DFT results

With hybrid DFT (HSE06), we obtain for the H_i-Al_Zr associate in monoclinic ZrO2 in P21/c (charge -1, spin 1/2, about C1 symmetry, nucleus: Zr with 7 O at 2.08 to 2.25 Å, 3.31 Å from the atom with the most spin) (remark: hardly checked against measurements for such a metal; this charge is never the stable one; much of the isotropic part may be the PAW potential's error; the isotropic part is numerically unsure by about 3 MHz; the orbital term is left out, and may be large; the isotropic part lacks core polarization) a principal ⁹¹Zr hyperfine value (smallest in size) of 13.5 MHz, a principal ⁹¹Zr hyperfine value (middle in size) of 26.5 MHz and a principal ⁹¹Zr hyperfine value (largest in size) of 29.4 MHz.
Calculations on the point defect Mn_Hf in ordered Hf0.5Zr0.5O2 in Pc (polar orthorhombic phase, Hf and Zr in alternate (001) planes, charge -2, spin 5/2, about C1 symmetry, nucleus: Zr with 7 O at 2.06 to 2.26 Å, 3.43 Å from the atom with the most spin) with hybrid DFT (HSE06) (remark: hardly checked against measurements for such a metal; the isotropic part is numerically unsure by about 3 MHz; the isotropic part lacks core polarization) yield a principal ⁹¹Zr hyperfine value (smallest in size) of -0.09 MHz, a principal ⁹¹Zr hyperfine value (middle in size) of -0.12 MHz and a principal ⁹¹Zr hyperfine value (largest in size) of -0.62 MHz.